Calculated properties

Formula & Space group & Method & Remark & E$_{mix}$ (ref. Ba$_{2}$SiO$_{4}$ and Pb$_{2}$SiO$_{4}$, both Pnma) [meV/atom] \\
\hline
Ba7 O16 Pb1 Si4 & Pm, #6 & SCAN+rVV10 & doubtful: it includes the strain energy of another functional's geometry & 3.329 \\